Simulation summary

An O atom (bonded to 2 Si at 1.61 to 1.67 Å with an angle of 131°; 3.4 Å from the defect's centre; 2.7 Å into the amorphous SiO2 from the interface) at an O vacancy with added 2 F (charge 0; 0.1 Å into the amorphous SiO2 from the interface) in a stack of (001)-oriented monoclinic HfO2 on amorphous SiO2 was studied in HSE06 (remark: one small model of the interface; atoms move off their sites), where its intrinsic-atomic-orbital (IAO) charge of O (ground state) equals -0.91 e.
Within LAK ΔSCF on r2SCAN geometries, an In atom (with a share of the trapped electrons; neighbours O at 2.05, 2.10 and 2.13 Å; nearest metal In at 2.75 Å; 1.56 Å from the defect) at an O vacancy with one H 2.5 Å away (charge -1; as H on metal; the missing O was bonded to 3 In; the metals nearest to the vacant site are In at 1.6 Å, In at 1.9 Å, In at 2.2 Å, Ga at 3.2 Å and In at 3.5 Å) in a-In-Ga-O (cation ratio In:Ga = 1:1) (remark: not checked against measurements; a learned potential made the glass; metals trap two of the electrons, and in HSE06 such forms are almost never as stable as charge +1; without the cell's charged background, about 0.2 eV higher per unit of positive charge) is found to have a core-level In 3d binding-energy shift (relative to its element's mean in the defect-free film) of -0.58 eV.
A complex of gallium-site zinc and gallium-site magnesium in zincblende GaP (space group F-43m) (charge -1, spin 1/2, about Cs symmetry, nucleus: Zn with 4 P at 2.34 to 2.40 Å, part of the defect, 2.36 Å from the atom with the most spin) was studied in PBEsol on HSE06 geometries (remark: probably depends on the cell's size; the isotropic part lacks core polarization), where its isotropic ⁶⁷Zn hyperfine coupling a equals -6.05 MHz and its axial ⁶⁷Zn hyperfine coupling b (A∥ = a + 2b) equals 2.49 MHz.
Within LDA, Lu-doped polar orthorhombic HfO2 (Pca2₁) with Lu on 6.25% of cation sites and charge-compensating vacancies on 1.56% of O sites (biaxially strained (0%) (111) film, single Hf30Lu2O63 SQS, coherent polarization reversal through the tetragonal structure) (remark: not checked against measurements) is found to have a switching barrier of 60.6 meV per formula unit, an energy of the reversed state relative to the start, with the dopants left in place of 10.3 meV per formula unit and a spontaneous polarization (half the charge switched along c) of 52.3 μC/cm².
Within r2SCAN+rVV10, the band of the antisymmetric Si-C stretch of CH3 bonded to Si (mixed with the rock of CH3 bonded to Si; 2 modes per cell) at the reacting site after the step O-H* + SiMe3(NMe2) → O-SiMe3* + HNMe2 on Si0.5Ge0.5(100), with OH on each dimer's Si and H on its Ge, on alternate sides of the row (1.2 nm² cell) (remark: one random arrangement of the alloy; the product may have lower forms) is found to have a mean length of the stretching bonds of 1.862 Å, a Cartesian force constant between the bond's two atoms (along the bond) of 15.0 eV/Å² and a share of the named motion in the band of 61 %.
Within r2SCAN, orthorhombic Cu3Sn (space group Pmmn) (D0a, axes ordered b < c < a, [001] tension with all other stress components relaxed to zero) is found to have a shortest Cu-Cu distance (among the unstrained crystal's neighbours, at the highest stress) of 2.51 Å, a longest Cu-Cu distance (among the unstrained crystal's neighbours, at the highest stress) of 3.59 Å, a shortest Cu-Sn distance (among the unstrained crystal's neighbours, at the highest stress) of 2.7 Å and a longest Cu-Sn distance (among the unstrained crystal's neighbours, at the highest stress) of 3.15 Å.
A complex of a hydrogen interstitial defect and oxygen-site fluorine in θ-Al2O3 (net charge -1, electron spin 1/2, host O site with 3 bonds to Al averaging 1.83 Å, symmetry close to C1) was studied in DD-PBE0 on HSE06 geometries (remark: this charge is never the stable one), where its net spin on all the Al atoms equals 0.57 electrons, its net spin on all the F atoms equals 0.07 electrons, its net spin on all the H atoms equals 0.03 electrons and its net spin on all the O atoms equals 0.33 electrons.
Within r2SCAN, an In atom (bonded to 5 O; to 6 O without the defect; 3.64 Å from the defect) at an O vacancy (charge 0; the missing O was bonded to 1 In and 2 Ga; nearest metals Ga at 1.7 Å, In at 1.8 Å, Ga at 2.4 Å, Ga at 3.4 Å and Ga at 3.4 Å) in a-In-Ga-O (cation ratio In:Ga = 1:2) (remark: such values missed their lab check, which had only other elements; a learned potential made the glass; it may ionize in a larger cell) is found to have a quadrupole coupling C_Q of ¹¹⁵In of 231 MHz and a field-gradient asymmetry η of 0.77.
Within HSE06, titanium-site cobalt in rutile (TiO2) (charge -1, spin 2, about D2h symmetry, nucleus: Co with 6 O at 1.97 to 2.01 Å, part of the defect and with the most spin) (remark: not checked against measurements; the ground state is unsure) is found to have a quadrupole coupling eQVzz/h of ⁵⁹Co of 220 MHz and a field-gradient asymmetry η of 0.19.
A palladium interstitial defect in bixbyite La2O3 (each chemical potential set to the energy per atom of the pure element) was studied in rev-vdW-DF2 with HSE06 band edges (remark: a lower state may be missing; not checked against measurements), where its formation energy with Fermi level in mid gap equals 2.15 eV and its most stable charge with Fermi level in mid gap equals 0.00 e.
Al replacing Hf in the Mo(110)/m-HfO2(010)/Mo(110) MIM stack (in the m-HfO2 dielectric, 8.2 Å from the terminating plane of the electrode at interface 1, first shell of 7 O, density per area 9.4×10¹³ cm⁻²) was studied in LAK (remark: one site in one model), where its charge state at the electrode's Fermi level equals -1 e, its number of Bader electrons that the electrode gains from the defect equals -0.26 and its Bader charge of the Al atom equals 2.60 e.
interstitial H near the a-Al2O3/a-SiO2 interface (on the a-SiO2 side, 0.7 Å from interface 1, bonds: 1 O at charge +1, 2 Al at charge -1) was studied in HSE06 (remark: one site in one model; its depth differs with its charge; this method missed its lab check), where its effective correlation energy U (charge 0) equals -3.28 eV.
Within HSE06 ΔSCF on r2SCAN+rVV10 geometries, an N atom (in C8H24HfN4; bonded to 2 C and Hf; one of 3 alike) of reacted Hf(NMe2)4 (turned into C8H24ClHfN4 (with Cl from the slab, on Ge)) on chlorine-passivated Ge(100)-2×1 surface with a single Cl on every dimer atom (adsorption density 0.78 nm⁻²) (remark: not checked against measurements; other products may be lower) is found to have a core-level N 1s binding-energy shift (relative to N bonded to 2 C and Hf in gaseous Hf(NMe2)4) of -0.25 eV.
Within r2SCAN with HSE06 band edges, zinc-site palladium in tetragonal Zn2SnO4 (space group P4122) (Wyckoff 4a site with 6 O neighbours, mean distance 2.13 Å, chemical potentials set to the elemental phases) (remark: not checked against measurements) is found to have a formation energy with Fermi level in mid gap of 2.31 eV and a most stable charge with Fermi level in mid gap of 2 e.
tetragonal (P42/nmc) ZrO2 with Zn on 6.25% of the cation sites and Mo on 6.25% of the cation sites (stress-free, one quasi-random Zr28Zn2Mo2O64 cell) was studied in r2SCAN+rVV10 (remark: the tetragonal cell is distorted, and is tetragonal only on average; the cell is held, and may deform if free), where its mean Born effective charge of Zn equals 2.51 e, its mean Born effective charge of Zr equals 5.45 e, its mean Born effective charge of Mo equals 5.93 e and its mean Born effective charge of O equals -2.65 e.
Within HSE06 ΔSCF on r2SCAN geometries, an O atom (neighbours In at 2.10 Å (which has 5 O), In at 2.11 Å (3 O), In at 2.29 Å (6 O); 2.41 Å from the defect) at an O vacancy (charge 0; the missing O was bonded to 4 In; nearest metals In at 1.7 Å, In at 2.4 Å, In at 2.5 Å, In at 2.8 Å and Zn at 3.7 Å) in a-In-Zn-O (cation ratio In:Zn = 2:1) (remark: not checked against measurements; a learned potential made the glass; includes a lasting rearrangement of the glass) is found to have a core-level O 1s binding-energy shift (relative to its element's mean in the defect-free film) of -0.52 eV.
An O atom (of a hydroxyl; neighbours Ga at 1.88 Å (which has 4 O), Zn at 2.07 Å (5 O), Zn at 2.27 Å (5 O); H at 1.001 Å; 1.0 Å from the defect) at interstitial H (charge +1; as a hydroxyl; nearest metals Ga at 2.2 Å, Zn at 2.4 Å, Zn at 2.5 Å, Zn at 2.6 Å and Ga at 2.7 Å) in a-Ga-Zn-O (cation ratio Ga:Zn = 1:1) (1 eV smearing, energy calibration from the experimental ZnO peak position) was studied in r2SCAN with a full core hole (remark: not checked against measurements; a learned potential made the glass), where its peak cross-section of the O K-edge absorption (the only peak) equals 1.50 Mb.
Within r2SCAN+rVV10, the reaction O-H* + O-SnMe3* → (O)2SnMe2* + CH4 (later ligand exchange; following O-H* + SnMe4 → O-SnMe3* + CH4; the grafted Sn is bonded to one O of the surface) on amorphous SiO2 with 4.1 OH per nm² (1.45 nm² cell) (remark: one patch of a glass that a learned potential made) is found to have a H-C distance at the transition state (a bond that the reaction forms) of 1.48 Å, a Sn-O distance at the transition state (a bond that the reaction forms) of 2.22 Å, a O-H distance at the transition state (a bond that the reaction breaks) of 1.15 Å, a Sn-C distance at the transition state (a bond that the reaction breaks) of 2.42 Å and a lower bound on the transition state's imaginary frequency of 1097 cm-1.
Within r2SCAN (VASP), V_Au at the (111) CTB (coherent twin boundary) in cubic Au (space group Fm-3m) (with respect to the same site in the bulk) (remark: not checked against measurements) is found to have a site energy (0.0 Å from the fault's middle, in hexagonal stacking) of 0.037 eV, a site energy (2.4 Å from the fault's middle, in cubic stacking) of 0.019 eV and a site energy (4.8 Å from the fault's middle, in cubic stacking) of 0.004 eV.
(CH3)3CNH2 adsorbed on Mo(110) precovered with 1.1 PhMe per nm² (slab area 1.75 × 10⁻¹⁴ cm² per cell) was studied in r2SCAN+rVV10//rev-vdW-DF2 (remark: the same calculation in rev-vdW-DF2 missed its lab check on clean surfaces), where its adsorption energy (negative if bound) equals -1.30 eV.
the reaction SiH3CH3* → SiH2CH3* + H* on Si-terminated Mo3Si(110) precovered with 8.9 Cl per nm² (1.35 nm² cell) was studied in harmonic transition-state theory on optB88-vdW//rev-vdW-DF2 (remark: the same calculation in rev-vdW-DF2 missed its lab check on clean surfaces' barriers; the layer rearranges into a higher form than its reference, and a lower one may exist; only an estimate, as no saddle converged), where its log10 of the forward rate constant in s⁻¹ (200 °C) equals -1.4, its log10 of the forward rate constant in s⁻¹ (300 °C) equals 0.7, its log10 of the forward rate constant in s⁻¹ (400 °C) equals 2.1, its log10 of the backward rate constant in s⁻¹ (300 °C, per site at unit coverages) equals 9.3 and its log10 of the reaction probability per collision from the gas (300 °C, if the layer doesn't block it) equals -12.0.
An ordered monolayer of the thiol C12H10S (R-SH → RS* + ½ H2, R = biphenyl-4-yl) on bare Rh(111) substrate (3.22 molecules/nm², 1 per cell) was studied in BEEF-vdW on rev-vdW-DF2 geometries (remark: not checked against measurements), where its reaction energy per molecule (from the uncoated surface and the gas, negative if favourable) equals -1.95 eV and its work function of the uncoated surface equals 5.37 eV.
The etch reaction MgCl2(s) + CNCH3(g) → MgCl2(CNCH3)(g) of crystalline MgCl2 (space group R-3m) was studied in RPBE//r2SCAN+rVV10 (remark: only r2SCAN+rVV10 has a lab check's verdict), where its overall reaction energy per atom removed equals 0.63 eV.
Within r2SCAN+rVV10, an F atom (bonded to Ta; F-Ta 1.85 Å) of intact adsorbed TaF5 on OH/H-terminated Si(100)-(2×1) (one of each per dimer, all OH on the same side of the dimer row) (adsorption density 0.85 nm⁻²) (remark: the surface is metastable, as it has a lower form) is found to have a height above the adsorbate-free surface's top heavy atom of 2.8 Å.